a-GaZnO (Ga:Zn = 2:1), Ga atom (bonded to 4 O; 3.80 Å from the defect) at an O vacancy (charge 0; the missing O was bonded to 2 Ga and 1 Zn; nearest metals Ga at 1.4 Å, Ga at 1.7 Å, Zn at 2.1 Å, Ga at 3.5 Å and Ga at 3.8 Å) / HSE06 on r²SCAN geometries (remark: such values missed their lab check; a learned potential made the glass) / ⁷¹Ga C_Q: -13.0 MHz
a-InGaO (In:Ga = 2:1), Ga atom (bonded to 4 O; 2.59 Å from the defect) at interstitial H (charge +1; as a hydroxyl; nearest metals Ga at 2.3 Å, In at 2.4 Å, Ga at 2.6 Å, In at 3.0 Å and In at 3.4 Å) / HSE06 on r²SCAN geometries (remark: such values missed their lab check; a learned potential made the glass) / ⁷¹Ga C_Q: 10.5 MHz
a-InGaO (In:Ga = 1:2), Ga atom (neighbours O at 1.79, 1.83 and 1.88 Å; H at 1.65 Å; nearest metal Ga at 2.96 Å; 1.65 Å from the defect) at an O vacancy holding two H (charge +2; as one H on metal and a hydroxyl; the missing O was bonded to 2 Ga; nearest metals Ga at 1.8 Å, Ga at 2.0 Å, Ga at 2.7 Å, In at 3.3 Å and In at 3.5 Å) / HSE06 on r²SCAN geometries (remark: such values missed their lab check; a learned potential made the glass; the sign means little, as η is near 1) / ⁷¹Ga C_Q: 24.4 MHz / asymmetry parameter of the nuclear quadrupole interaction: 0.98
amorphous InGaZnO4 with a low mass density of 5.24 g cm⁻³, Ga atom (bonded to 4 O; 2.79 Å from the defect) at an O vacancy with one H 2.5 Å away (charge -1; as H on metal; the missing O was bonded to 2 In and 2 Zn; the metals nearest to the vacant site are In at 1.7 Å, Zn at 1.8 Å, In at 2.1 Å, Zn at 2.3 Å and Ga at 3.4 Å) / HSE06 on r²SCAN geometries (remark: such values missed their lab check; a learned potential made the glass; it may ionize in a larger cell; metals trap two of the electrons, and in HSE06 such forms are almost never as stable as charge +1) / ⁷¹Ga C_Q: 15.8 MHz
a-InGaO (In:Ga = 1:5), Ga atom (neighbours O at 1.84, 1.85, 1.86 and 1.88 Å; nearest metal Ga at 3.16 Å; 2.27 Å from the defect) at an O vacancy (charge +2; the missing O was bonded to 1 In and 2 Ga; nearest metals Ga at 1.9 Å, In at 2.2 Å, Ga at 2.3 Å, Ga at 3.2 Å and Ga at 3.3 Å) / r²SCAN (remark: such values missed their lab check; a learned potential made the glass) / ⁷¹Ga C_Q: 20.3 MHz / asymmetry parameter of the nuclear quadrupole interaction: 0.48
amorphous indium gallium zinc oxide with an atomic ratio of In:Ga:Zn = 1:4:1, Ga atom (bonded to 4 O; 1.93 Å from the defect) at an O vacancy (charge +2; the missing O was bonded to 1 In, 2 Ga and 1 Zn; nearest metals Ga at 1.9 Å, Zn at 2.2 Å, In at 2.3 Å, Ga at 2.4 Å and Ga at 3.5 Å) / r²SCAN (remark: such values missed their lab check; a learned potential made the glass; includes a lasting rearrangement of the glass) / ⁷¹Ga C_Q: -16.5 MHz / asymmetry parameter of the nuclear quadrupole interaction: 0.29
a-GaZnO (Ga:Zn = 5:1), Ga atom (bonded to 4 O at 1.79 to 1.88 Å), defect-free, quenched sample 3 / LAK on r²SCAN geometries (remark: such values missed their lab check; a learned potential made the glass) / ⁷¹Ga C_Q: 14.6 MHz
amorphous indium gallium zinc oxide with an atomic ratio of In:Ga:Zn = 2:3:1, Ga atom (bonded to 4 O; 2.95 Å from the defect) at an O vacancy holding two H (charge 0; as two H on metals; the missing O was bonded to 2 In and 1 Ga; nearest metals Ga at 1.8 Å, In at 2.1 Å, In at 2.5 Å, Ga at 3.0 Å and Zn at 3.0 Å) / HSE06 on r²SCAN geometries (remark: such values missed their lab check; a learned potential made the glass; the sign means little, as η is near 1) / ⁷¹Ga C_Q: 6.8 MHz
amorphous-phase Ga2O3, Ga atom (bonded to 4 O at 1.77 to 1.90 Å), defect-free, quenched sample 8 / r²SCAN with semicore states (remark: such values missed their lab check; a learned potential made the glass) / ⁷¹Ga C_Q: 21.5 MHz
a-GaZnO (Ga:Zn = 1:2), Ga atom (bonded to 4 O; 2.88 Å from the defect) at interstitial H (charge -1; as H on metal; nearest metals Zn at 1.6 Å, Ga at 2.9 Å, Zn at 3.0 Å, Zn at 3.2 Å and Ga at 3.4 Å) / LAK on r²SCAN geometries (remark: such values missed their lab check; a learned potential made the glass; usually not the lowest form at this charge) / ⁷¹Ga C_Q: 17.4 MHz